DFT results

Crystal & Space group & System & measured & Method & Remark & Result \\
\hline
tetragonal ordered Hf$_{0.25}$Zr$_{0.75}$O$_{2}$ & P-4m2, #115 & neutral vacant oxygen site (VO) (site 3 of 4), 48-atom cell, from the pure elements & - & optB88-vdW & doubtful: it includes the strain energy of another functional's geometry & energy of formation 6.78 eV \\
(001) potassium chloride surface & - & 12.5 Å film & bulk KCl (NaCl type, Fm-3m): band gap 8.5 eV & HSE06 & - & computed energy band gap 6.24 eV \\
(001) monoclinic NaBiO$_{2}$ surface & P2$_{1}$/m, #11 & 19.4 Å film & - & HSEsol & doubtful: the cells may differ in a second way, such as a distortion that only some of them made, so their differences needn't come from the stated change & VBM depth below vacuum 4.85 eV \\
(11-20) rhombohedral ordered PbS$_{0.5}$Se$_{0.5}$ surface & R-3m, #166 & 8.5 Å film & - & LAK & - & electron affinity χ 3.18 eV \\